Computed values

With r2SCAN+U+rVV10, we obtain for YMn3O6 (space group C2/m) a largest atom-resolved magnetic moment of 3.30 μ_B, a saturation magnetisation μ_0M_s of 0.00 T and an energy gain of the FM state over the most stable alternative spin configuration of -59 meV per magnetic atom.
With DFT (r2SCAN), we obtain for FeVSiO5 (space group C2/c) a largest atom-resolved magnetic moment of 3.82 μ_B, a saturation magnetisation μ_0M_s of 0.39 T, a magnitude of the spin polarization at the Fermi level of 100 % and an energy gain of the FM state over the most stable alternative spin configuration of -190.4 meV per magnetic atom.
With r2SCAN+U, we obtain for Cu3MnO4 (space group C2/m) a largest atom-resolved magnetic moment of 2.79 μ_B, a saturation magnetisation μ_0M_s of 0.00 T and an energy gain of the FM state over the most stable alternative spin configuration of -41 meV per magnetic atom.
Calculations on CoTeO4 (space group I41md) with r2SCAN+rVV10 yield a largest atom-resolved magnetic moment of 2.58 μ_B, a saturation magnetisation μ_0M_s of 0.00 T, a magnitude of the spin polarization at the Fermi level of 0.0 % and an energy gain of the FM state over the most stable alternative spin configuration of -41.4 meV per magnetic atom.
Calculations on TbFeH3 (space group Pm-3m) with DFT (PBE) (remark: 4f moments left out) yield a largest atom-resolved magnetic moment of 1.46 μ_B, a saturation magnetisation μ_0M_s of 0.00 T, a magnitude of the spin polarization at the Fermi level of 0.0 % and an energy gain of the FM state over the most stable alternative spin configuration of -107 meV per magnetic atom.
Calculations on Rh2VGe (space group I4/mmm) with DFT (PBE) yield a largest atom-resolved magnetic moment of 0.95 μ_B, a saturation magnetisation μ_0M_s of 0.23 T, a magnitude of the spin polarization at the Fermi level of 76 % and an energy gain of the FM state over the most stable alternative spin configuration of 11 meV per magnetic atom.
Calculations on Ce3Pt2 (space group R-3) with DFT (r2SCAN) yield a largest atom-resolved magnetic moment of 1.05 μ_B, a saturation magnetisation μ_0M_s of 0.33 T, a magnitude of the spin polarization at the Fermi level of 29 % and an energy gain of the FM state over the most stable alternative spin configuration of 4 meV per magnetic atom.
With DFT (r2SCAN), we obtain for K3Mn4Co4As7 (space group P4/mmm) a largest atom-resolved magnetic moment of 3.83 μ_B, a saturation magnetisation μ_0M_s of 0.05 T, a magnitude of the spin polarization at the Fermi level of 17 % and an energy gain of the FM state over the most stable alternative spin configuration of -277.1 meV per magnetic atom.